Computed values

| crystal | symmetry | system | functional | result |
|---|---|---|---|---|
| orthorhombic V9Fe4B2 | Cmmm | double counting: fixed, bands: r2scan, kelvin: 600 | r2SCAN+DMFT at 600 K with a fixed double counting, paramagnetic | paramagnet's gap by DMFT 0.0 eV; paramagnet's largest lasting local moment along one axis by DMFT 0.58 μB; largest instantaneous local moment along one axis by DMFT 1.88 μB |
| monoclinic V2SiSe5 | Cm | - | r2SCAN+rVV10 | density 4.98 g/cm³; energy above competing phases 38 meV/atom; cohesive energy 4.31 eV/atom; states at Fermi level 0.26 per eV per atom |
| (NH4)5KTa6Cl20 | Cm | - | DFT (r2SCAN) | magnetic moment 0.00 μB/atom |
| monoclinic ScIn3Se6 | Pm | - | r2SCAN+rVV10 | formation energy -0.98 eV/atom |